Simulation summary

Task: estimate the LAK on r2SCAN geometries result for an O atom (bonded to 2 In and 2 Zn; 2.57 Å from the defect) at interstitial H (charge +1; as a hydroxyl; nearest metals Ga at 2.3 Å, Zn at 2.5 Å, In at 2.6 Å, Ga at 2.8 Å and Zn at 3.4 Å) in amorphous InGaZnO4 of low density (5.24 g/cm³) (remark: such values missed their lab check; a learned potential made the glass; includes a lasting rearrangement of the glass).
Answer: NQCC C_Q for ¹⁷O -2.18 MHz